Simulation summary

monoclinic MgMoSe4 (space group C2/c, no. 15), -3% equibiaxial strain in (010) | HSE06 | calculated E_g 0.00 eV